DFT results

gas-phase adduct of RhCl(PF3) with PH3 preceding oxidative addition to form RhH(PH2)Cl(PF3), multiplicity = 3
functional: ωB97X-D3(BJ)
length of the P–H bond that is cleaved in the reaction: 1.41 Å
MBO(P–H) for the bond broken during the reaction: 0.96
Rh–P distance (bond formed in the reaction): 2.36 Å
Mayer bond order (MBO) of the Rh–P bond created during the reaction: 0.73
Rh–H distance (bond formed in the reaction): 3.22 Å
Mayer bond order (MBO) of the Rh–H bond created during the reaction: 0.00

formation of RhH2(PH2)(CO)3 from RhH(CO)3 and PH3 by gas-phase oxidative addition
functional: ωB97X-D3(BJ)
r(P···H) in the product (cleaved bond): 2.60 Å
Mayer bond order of the broken P-H bond in the product: 0.06
r(Rh–P) for the bond formed in the product: 2.40 Å
Rh–P Mayer bond order in the product (new bond): 0.89
r(Rh–H) for the bond formed in the product: 1.57 Å
Rh–H Mayer bond order in the product (new bond): 0.82